Simulation summary

formula	symmetry	case	theory	result
monoclinic ZrO2	P21/c	Co on Zr's site, charge -1, spin 2, about C1 symmetry	HSE06	total spin population on the Co atoms 3.20 electrons; total spin population on the O atoms 0.78 electrons; total spin population on the Zr atoms 0.02 electrons
sinoite (Si2N2O)	-	substitutional Co on the Si site, q = 0, S = 5/2, approximately C1 symmetry	HSE06	total spin population on the Co atoms 3.18 electrons; total spin population on the N atoms 1.38 electrons; total spin population on the O atoms 0.32 electrons; total spin population on the Si atoms 0.12 electrons